Computed values

r2SCAN predicts that La₂S₆O₂₁ (No. 2) has a m*_DOS (electrons) of 43 m_e, an effective conduction band density of states (300 K) of 7.1e+21 per cm³, an energy separation to the next conduction band of 0.01 eV, a mh* (DOS) of 18 m_e, a 300 K effective density of valence-band states NV of 2e+21 per cm³ and an energy separation between the two highest valence bands of 0.00 eV. r2SCAN+U gives Na₃Co₅O₁₀ (No. 8) a m*_DOS (electrons) of 16 m_e, an effective conduction band density of states (300 K) of 1.7e+21 per cm³, an energy offset of the next same-spin conduction band of 0.00 eV, a hole effective mass mh* of 9.4 m_e, a mh* (DOS) of 12 m_e and a 300 K effective density of valence-band states NV of 1e+21 per cm³. r2SCAN gives NaInAs₂O₇ (No. 15) a m*_DOS (electrons) of 0.40 m_e, an effective conduction band density of states (300 K) of 6.3e+18 per cm³, an energy separation to the next conduction band of 0.93 eV, a hole effective mass mh* of 13 m_e, a mh* (DOS) of 13 m_e and a 300 K effective density of valence-band states NV of 1.2e+21 per cm³. r2SCAN gives β-trizinc diphosphate a m*_DOS (electrons) of 0.43 m_e, an effective conduction band density of states (300 K) of 7e+18 per cm³, an energy separation to the next conduction band of 2.09 eV, a hole effective mass mh* of 6.6 m_e, a mh* (DOS) of 8.9 m_e and a 300 K effective density of valence-band states NV of 6.6e+20 per cm³. r2SCAN predicts that La₂Pr₂O₄Se₃ (No. 38) has a m*_DOS (electrons) of 0.68 m_e, an effective conduction band density of states (300 K) of 1.4e+19 per cm³, an energy separation to the next conduction band of 1.28 eV, a hole effective mass mh* of 0.54 m_e, a mh* (DOS) of 2.5 m_e and a 300 K effective density of valence-band states NV of 9.9e+19 per cm³. r2SCAN+rVV10 predicts that Cs₃RbCl₄ (No. 65) has a m*_DOS (electrons) of 0.42 m_e, an effective conduction band density of states (300 K) of 6.8e+18 per cm³, an energy separation to the next conduction band of 0.39 eV, a hole effective mass mh* of 2.5 m_e, a mh* (DOS) of 12 m_e and a 300 K effective density of valence-band states NV of 1.1e+21 per cm³. r2SCAN gives CsPaV2O8 (P-3m1) a m*_DOS (electrons) of 4.3 m_e, an effective conduction band density of states (300 K) of 2.2e+20 per cm³, an energy separation to the next conduction band of 0.00 eV, a hole effective mass mh* of 3.2 m_e, a mh* (DOS) of 9.6 m_e and a 300 K effective density of valence-band states NV of 7.5e+20 per cm³. r2SCAN+rVV10 gives C₁₆H₁₂N₂O (No. 1) a m*_DOS (electrons) of 9.8 m_e, an effective conduction band density of states (300 K) of 7.7e+20 per cm³, an energy separation to the next conduction band of 0.06 eV, a hole effective mass mh* of 33 m_e, a mh* (DOS) of 12 m_e and a 300 K effective density of valence-band states NV of 1.1e+21 per cm³. r2SCAN+rVV10 gives CsLiRuCl₆ (No. 149) a m*_DOS (electrons) of 7.6 m_e, an effective conduction band density of states (300 K) of 5.2e+20 per cm³, an energy offset of the next same-spin conduction band of 0.04 eV, an energy distance to the bottom of the conduction band of opposite spin of 1.49 eV, a hole effective mass mh* of 11 m_e and a mh* (DOS) of 7.0 m_e. r2SCAN+U+rVV10 gives KZnMnBr₅ (No. 15) a m*_DOS (electrons) of 0.39 m_e, an effective conduction band density of states (300 K) of 6.1e+18 per cm³, an energy offset of the next same-spin conduction band of 0.44 eV, a hole effective mass mh* of 6.6 m_e, a mh* (DOS) of 9.0 m_e and a 300 K effective density of valence-band states NV of 6.8e+20 per cm³. r2SCAN+rVV10 predicts that Rb₆HgSe₄ (No. 186) has a m*_DOS (electrons) of 0.32 m_e, an effective conduction band density of states (300 K) of 4.5e+18 per cm³, an energy separation to the next conduction band of 0.96 eV, a hole effective mass mh* of 3.3 m_e, a mh* (DOS) of 4.0 m_e and a 300 K effective density of valence-band states NV of 2e+20 per cm³. r2SCAN+rVV10 gives C₁₂H₁₆N₄O₆S (No. 4) a m*_DOS (electrons) of 8.3 m_e, an effective conduction band density of states (300 K) of 6e+20 per cm³, an energy separation to the next conduction band of 0.00 eV, a hole effective mass mh* of 3.6 m_e, a mh* (DOS) of 8.0 m_e and a 300 K effective density of valence-band states NV of 5.7e+20 per cm³. r2SCAN+rVV10 gives SrSiAs₂ (No. 15) a m*_DOS (electrons) of 0.45 m_e, an effective conduction band density of states (300 K) of 7.5e+18 per cm³, an energy separation to the next conduction band of 0.18 eV, a hole effective mass mh* of 1.9 m_e, a mh* (DOS) of 3.9 m_e and a 300 K effective density of valence-band states NV of 1.9e+20 per cm³. r2SCAN+rVV10 gives C₁₂H₁₆Br₂CuN₈ (No. 15) a m*_DOS (electrons) of 16 m_e, an effective conduction band density of states (300 K) of 1.6e+21 per cm³, an energy offset of the next same-spin conduction band of 0.00 eV, an energy distance to the bottom of the conduction band of opposite spin of 2.18 eV, a mh* (DOS) of 16 m_e and a 300 K effective density of valence-band states NV of 1.7e+21 per cm³. r2SCAN predicts that LiCuPdO₄ (No. 74) has a m*_DOS (electrons) of 4.7 m_e, an effective conduction band density of states (300 K) of 2.5e+20 per cm³, an energy offset of the next same-spin conduction band of 0.00 eV, a hole effective mass mh* of 2.1 m_e, a mh* (DOS) of 3.9 m_e and a 300 K effective density of valence-band states NV of 2e+20 per cm³. r2SCAN+rVV10 gives C₁₃H₁₁NSSe (No. 2) a m*_DOS (electrons) of 11 m_e, an effective conduction band density of states (300 K) of 9.1e+20 per cm³, an energy separation to the next conduction band of 0.06 eV, a hole effective mass mh* of 4.5 m_e, a mh* (DOS) of 4.2 m_e and a 300 K effective density of valence-band states NV of 2.1e+20 per cm³. r2SCAN+rVV10 gives CsRbBeBr₄ (No. 11) a m*_DOS (electrons) of 0.34 m_e, an effective conduction band density of states (300 K) of 5.1e+18 per cm³, an energy separation to the next conduction band of 1.00 eV, a hole effective mass mh* of 1.8 m_e, a mh* (DOS) of 5.4 m_e and a 300 K effective density of valence-band states NV of 3.1e+20 per cm³. r2SCAN+rVV10 gives K₂PbNpS₄ (No. 10) a m*_DOS (electrons) of 14 m_e, an effective conduction band density of states (300 K) of 1.3e+21 per cm³, an energy offset of the next same-spin conduction band of 0.04 eV, a hole effective mass mh* of 0.93 m_e, a mh* (DOS) of 1.1 m_e and a 300 K effective density of valence-band states NV of 3e+19 per cm³. r2SCAN+U gives MnCr₂NbO₈ (No. 65) a m*_DOS (electrons) of 6.8 m_e, an effective conduction band density of states (300 K) of 4.5e+20 per cm³, an energy offset of the next same-spin conduction band of 1.04 eV, a hole effective mass mh* of 2.2 m_e, a mh* (DOS) of 5.8 m_e and a 300 K effective density of valence-band states NV of 3.5e+20 per cm³. r2SCAN+U gives LiZnVF6 (P321) a m*_DOS (electrons) of 28 m_e, an effective conduction band density of states (300 K) of 3.6e+21 per cm³, an energy offset of the next same-spin conduction band of 0.00 eV, an energy distance to the bottom of the conduction band of opposite spin of 1.26 eV, a mh* (DOS) of 26 m_e and a 300 K effective density of valence-band states NV of 3.4e+21 per cm³. r2SCAN+rVV10 predicts that SrAuScTe₃ (No. 62) has a m*_DOS (electrons) of 2.1 m_e, an effective conduction band density of states (300 K) of 7.4e+19 per cm³, an energy separation to the next conduction band of 0.00 eV, a hole effective mass mh* of 0.40 m_e, a mh* (DOS) of 0.55 m_e and a 300 K effective density of valence-band states NV of 1e+19 per cm³. r2SCAN+rVV10 gives C6H22CuN4O8 (P-1) a m*_DOS (electrons) of 15 m_e, an effective conduction band density of states (300 K) of 1.4e+21 per cm³, an energy offset of the next same-spin conduction band of 2.34 eV, an energy distance to the bottom of the conduction band of opposite spin of 2.37 eV, a hole effective mass mh* of 44 m_e and a mh* (DOS) of 12 m_e. r2SCAN+U gives Mg₄Mn₉O₁₃ (No. 160) a m*_DOS (electrons) of 0.46 m_e, an effective conduction band density of states (300 K) of 7.9e+18 per cm³, an energy offset of the next same-spin conduction band of 0.30 eV, a hole effective mass mh* of 4.0 m_e, a mh* (DOS) of 3.9 m_e and a 300 K effective density of valence-band states NV of 1.9e+20 per cm³. r2SCAN gives Ac(SeO₄)Cl (No. 12) a m*_DOS (electrons) of 0.86 m_e, an effective conduction band density of states (300 K) of 2e+19 per cm³, an energy separation to the next conduction band of 0.66 eV, a hole effective mass mh* of 2.2 m_e, a mh* (DOS) of 10 m_e and a 300 K effective density of valence-band states NV of 8.1e+20 per cm³. r2SCAN+rVV10 predicts that (UO₂)₂(C₂O₄)(OH)₂·2H₂O (No. 2) has a m*_DOS (electrons) of 35 m_e, an effective conduction band density of states (300 K) of 5.3e+21 per cm³, an energy separation to the next conduction band of 0.00 eV, a hole effective mass mh* of 3.8 m_e, a mh* (DOS) of 5.1 m_e and a 300 K effective density of valence-band states NV of 2.9e+20 per cm³. r2SCAN predicts that IrSbS (No. 14) has a m*_DOS (electrons) of 1.4 m_e, an effective conduction band density of states (300 K) of 4.3e+19 per cm³, an energy separation to the next conduction band of 0.00 eV, a hole effective mass mh* of 0.45 m_e, a mh* (DOS) of 0.74 m_e and a 300 K effective density of valence-band states NV of 1.6e+19 per cm³. r2SCAN+rVV10 gives Cs₃Rb₂NaCl₆ (No. 12) a m*_DOS (electrons) of 0.43 m_e, an effective conduction band density of states (300 K) of 7.2e+18 per cm³, an energy separation to the next conduction band of 1.30 eV, a hole effective mass mh* of 6.6 m_e, a mh* (DOS) of 10 m_e and a 300 K effective density of valence-band states NV of 8e+20 per cm³. r2SCAN+U gives Tl2CuCo3F12 (P1) a m*_DOS (electrons) of 18 m_e, an effective conduction band density of states (300 K) of 1.9e+21 per cm³, an energy offset of the next same-spin conduction band of 0.05 eV, a hole effective mass mh* of 4.3 m_e, a mh* (DOS) of 7.3 m_e and a 300 K effective density of valence-band states NV of 5e+20 per cm³. r2SCAN+rVV10 predicts that Rb₁₄Ba₂O₉ (No. 147) has a m*_DOS (electrons) of 0.42 m_e, an effective conduction band density of states (300 K) of 6.8e+18 per cm³, an energy separation to the next conduction band of 0.99 eV, a hole effective mass mh* of 18 m_e, a mh* (DOS) of 17 m_e and a 300 K effective density of valence-band states NV of 1.8e+21 per cm³. r2SCAN+rVV10 gives RbKAgCl₃ (No. 11) a m*_DOS (electrons) of 0.77 m_e, an effective conduction band density of states (300 K) of 1.7e+19 per cm³, an energy separation to the next conduction band of 1.94 eV, a hole effective mass mh* of 3.8 m_e, a mh* (DOS) of 7.3 m_e and a 300 K effective density of valence-band states NV of 5e+20 per cm³. r2SCAN predicts that LiNbIrIn (No. 216) has a m*_DOS (electrons) of 0.86 m_e, an effective conduction band density of states (300 K) of 2e+19 per cm³, an energy separation to the next conduction band of 0.70 eV, a hole effective mass mh* of 0.31 m_e, a mh* (DOS) of 1.0 m_e and a 300 K effective density of valence-band states NV of 2.6e+19 per cm³. r2SCAN gives Li₈TiO₆ (No. 185) a m*_DOS (electrons) of 15 m_e, an effective conduction band density of states (300 K) of 1.5e+21 per cm³, an energy separation to the next conduction band of 0.00 eV, a hole effective mass mh* of 8.1 m_e, a mh* (DOS) of 11 m_e and a 300 K effective density of valence-band states NV of 9.2e+20 per cm³.